{"formula": "3C-silicon carbide", "case": "+2% [110] uniaxial strain, lateral dimensions fixed", "xc": "rSCAN", "remark": "doubtful: the result may have an error that comes from the set-up or the analysis", "conduction-band effective mass [m0]": 0.30, "observed": "unstrained SiC (3C, F-43m): electron mass = 0.32 m_e (conductivity)"}